compound, symmetry, case, method, result
Ti2LaBaO6, Fm-3m, -, DFT-r2SCAN, V/N 12.4 Å3/atom
Sc2In2Al3N7, R3m, -1.5% biaxial strain in the (0001) plane, DFT-PBEsol, strain component in the direction normal to (0001) 0.603 %